Calculated properties

gas-phase reaction Mo(OH)4 → Mo(OH)3 + OH by ωB97M-V//PBE0-D3(BJ) (remark: not checked against measurements) => bond dissociation enthalpy, ΔH_298 349.8 kJ/mol, Gibbs free energy of reaction at 298 K and 1 bar 307 kJ/mol, Gibbs free energy of reaction at 500 K and 1 bar 277 kJ/mol, Gibbs free energy of reaction at 700 K and 1 bar 247 kJ/mol
Al3Sc (Pm-3m, no. 221), Zr on Sc's site at the coherent twin boundary on (111) by PBEsol on r2SCAN geometries (remark: not checked against measurements; the reference site may not be converged) => E_seg at the site nearest the fault plane, negative for binding 0.079 eV, E_seg at the most stable site near the fault, negative for binding 0.036 eV
amorphous InGaZnO4 generated with a cooling rate of 3 K/ps, In atom (bonded to 5 O; 2.65 Å from the defect) at interstitial H (charge -1; as a hydroxyl; nearest metals Ga at 2.4 Å, In at 2.7 Å, Ga at 2.7 Å, In at 2.9 Å and Ga at 3.2 Å) by HSE06 on r2SCAN geometries (remark: such values missed their lab check, which had only other elements; a learned potential made the glass; it may ionize in a larger cell; metals trap two of the electrons, and in HSE06 such forms are almost never as stable as charge +1) => ¹¹⁵In NQCC (C_Q) 191 MHz
gaseous ZrCp2Me2, name: bis(cyclopentadienyl)dimethylzirconium by ωB97M-V//ωB97X-D3(BJ) => Zr 4d contribution to the orbital occupied by the extra electron at the optimized anion geometry 65 %, C 2p contribution to the orbital occupied by the extra electron at the optimized anion geometry 25 %, H 1s contribution to the orbital occupied by the extra electron at the optimized anion geometry 4 %, RMS radius of the excess-electron orbital in the relaxed anion 2.0 angstrom
CH3CH* → CH2CH* + H* step on the Si-terminated RhSi(011) slab (MnP prototype, axes b < a < c) by RPBE//rev-vdW-DF2 => barrier height from the adsorbed reactant to the transition state 1.02 eV
an isolated pair of neutral Al and Ir atoms, lowest electronic state found, relative to the separate atoms by scalar-relativistic CCSD(T) (remark: not checked against measurements; lacks spin-orbit coupling, which matters here) => interaction potential at an internuclear distance of 1.5 Å 9.167 eV, interaction potential at an internuclear distance of 1.6 Å 4.528 eV, interaction potential at an internuclear distance of 1.8 Å -0.771 eV, interaction potential at an internuclear distance of 2 Å -2.823 eV
amorphous MoO3 surface bearing 4.1 OH groups per square nanometer, a model of the native oxide on Mo metal, reaction O-H* + Hf(NMe2)4 → O-Hf(NMe2)3* + HNMe2 (Hf(NMe2)4 = tetrakis(dimethylamido)hafnium) at a full inhibitor layer of aniline (bound by aniline + OH* → C6H6N* + H2O; 2.7 per nm²), less one molecule per cell,, slab cell with a surface area of 1.46 nm² by HSE06-D3(BJ)//r2SCAN+rVV10 (remark: not checked against measurements; from a constrained structure, not a true saddle; one patch of a glass that a learned potential made; the true top may be higher) => energy of the transition state with respect to the separated reactants -1.24 eV, E_a from the adsorbed state 0.68 eV
gas-phase reaction MoO2Cl2 + NH3 → MoO2Cl(NH2) + HCl by transition-state theory on r2SCAN-D4//PBE0-D3(BJ) (remark: not checked against measurements; the barrier from the reactants' complex may be much higher) => log10(k_obs/s⁻¹) under pseudo-first-order conditions, 100 Pa co-reactant, 200 °C -4.0, log10(k_obs/s⁻¹) under pseudo-first-order conditions, 100 Pa co-reactant, 300 °C -2.8, log10(k_obs/s⁻¹) under pseudo-first-order conditions, 100 Pa co-reactant, 400 °C -1.9
zinc-blende Si0.5Ge0.5 (F-43m, no. 216), F interstitial, chemically ordered alloy, total spin moment of 0 μ_B in the +1 charge state and 1 μ_B in the 0 charge state by HSE06 (remark: the same atoms are lower as another defect; one charge is never the lowest (negative U); such barriers missed their lab check, and real ones can be far lower) => ΔE_b for hole capture, q = 0 (classical, from potential energy curves along the configuration coordinate) 0.26 eV
Ru(0001) at a terrace loading of 1.0 Br/nm², etch step *RuBr + *Br → RuBr2(g) (the Ru is an adatom, and takes Br from the terrace), A = 1.01 nm² per surface cell by rev-vdW-DF2//r2SCAN+rVV10 (remark: not checked against measurements; its electronic state is in doubt) => reaction energy to the adsorbed products, before desorption -0.04 eV
amorphous In-Ga-Zn oxide (In:Ga:Zn = 1:1:4), O atom (bonded to 1 In, 1 Ga and 1 Zn; to 1 In, 1 Ga and 2 Zn without the defect; 2.10 Å from the defect) at an O vacancy holding one H (charge -1; as H on metal; the missing O was bonded to 1 In, 1 Ga and 2 Zn; nearest metals Zn at 1.6 Å, In at 1.6 Å, Zn at 2.1 Å, Zn at 2.4 Å and Ga at 2.9 Å) by LAK on r2SCAN geometries (remark: such values missed their lab check; a learned potential made the glass; it may ionize in a larger cell; metals trap two of the electrons, and in HSE06 such forms are almost never as stable as charge +1) => NQCC C_Q for ¹⁷O 3.24 MHz
c-Si, Sn–vacancy defect pair (Sn_Si–V_Si), spin state with total moment 1 μB for defect charge +1 and 2 μB for defect charge 0 by DD-r2SCAN (remark: it has rearranged away from the named sites; the spin is unsure; such values missed their lab check) => emission FWHM at 0 K for electron capture in charge state +1 0.07 eV, FWHM at 0 K of the luminescence from hole capture by a centre of charge 0 0.06 eV
bare Cu(111), TaCl5 adsorbed, 0.88 nm² cell by rev-vdW-DF2//r2SCAN+rVV10 (remark: this method missed its lab check on desorption) => molecular adsorption energy, E(surface + molecule) − E(surface) − E(molecule) -0.98 eV
freestanding MgO thin film with (110) surfaces and 10 cation layers derived from the Fm-3m rocksalt structure, (2×2) cell, 5 HF(ads)/50 Å² on each side by LDA on r2SCAN+rVV10 geometries (remark: not checked against measurements; some molecules are loosely bound and turn easily; sensitive to the arrangement of H) => absolute difference in E_vac between the top and bottom surfaces 0.02 eV
overall reaction Mo(PF3)6(g) + 4 SiH3Cl(g) = MoSi2(s) + 6 PF3(g) + 2 SiCl2(g) + 6 H2(g) by ωB97M-V with measured sublimation enthalpies and rev-vdW-DF2's formation energy of the solid (remark: this method missed its lab check) => 298 K reaction enthalpy 3.27 eV
an O vacancy near the interface of SiO2 on Si0.75Ge0.25(001) strained to Si, 2.7 Å into the amorphous SiO2 from interface 1, at a site bonded to 2 Si by r2SCAN (remark: one site in one model; one charge is only metastable; not converged with the cell's size; the same calculation in HSE06 missed its lab check) => thermodynamic charge-state transition energy (+2/+1) from the valence band top of Si0.75Ge0.25 -0.90 eV, thermodynamic charge-state transition energy (+2/0) from the valence band top of Si0.75Ge0.25 -1.95 eV